Computed values

| compound | symmetry | method | remark | result |
|---|---|---|---|---|
| LaZr2Zn9 intermetallic | R-3m, No. 166 | r2SCAN meta-GGA | - | formation enthalpy -0.36 eV atom⁻¹ |
| Gd2CCl2 | P-3m1, No. 164 | DFT (PBE) | - | formation enthalpy -1.50 eV atom⁻¹ |
| NaTl2InF6 | Fm-3m | r2SCAN+rVV10 | - | atomic volume 15.8 Å³ per atom |
| Eu2ZnH4Br2 | C2/c, No. 15 | r2SCAN meta-GGA | - | calculated E_gap 1.20 eV |
| TaTcO4Cl4 | Amm2, No. 38 | vdW-DF3-opt2 | - | atomic volume 20.6 Å³ per atom |
| mercury molybdenum oxide (HgMoO4) | C2/c, No. 15 | an optimally tuned hybrid with spin-orbit coupling | - | calculated E_gap 3.93 eV |
| manganese fluoride (MnF4) | Fdd2, No. 43 | r2SCAN+rVV10 | - | atomic volume 11.0 Å³ per atom |
| rubidium silver copper fluoride (RbAgCuF5) | C2/c, No. 15 | r2SCAN meta-GGA | - | current spin polarization P (maximized over direction) 99 %; max. AM spin splitting 0.36 eV; average altermagnetic spin splitting 0.091 eV |
| MnNi3Al2 | P-3m1 | r2SCAN meta-GGA | - | volumetric mass density 6.64 g/cm3; energy above the convex hull of competing phases 10 meV/atom; cohesion energy 4.61 eV atom⁻¹; density of states at the Fermi level 0.53 per eV per atom |
| Lu2Ni2Sn intermetallic | Cmmm, No. 65 | r2SCAN meta-GGA | - | net magnetization 0.00 μ_B/atom |
| Tl2HgSnSe4 | C222 | r2SCAN+rVV10 | - | net magnetization 0.00 μ_B/atom |
| LiNd3YbNiO8 | C2, No. 5 | r2SCAN+U | 4f moments left out | largest atom-resolved magnetic moment 0.91 μB; net magnetization 0.00 T; energy of the lowest non-ferromagnetic order relative to the ferromagnetic state -1 meV per magnetic atom |
| lutetium iron germanide (LuFe2Ge2) | I4/mmm, No. 139 | r2SCAN meta-GGA | - | net magnetization 1.05 μ_B/atom |
| CaCo4O5 | Pnnm | r2SCAN+U | - | atomic volume 12.8 Å³ per atom |
| NaAgPb2F6 | R3 | r2SCAN, of the electrons alone | - | refractive index 1.794; birefringence 0.077 |
| ZrNBr | Pmmn | r2SCAN meta-GGA | - | volumetric mass density 4.57 g/cm3; energy above the convex hull of competing phases 21 meV/atom; cohesion energy 5.82 eV atom⁻¹ |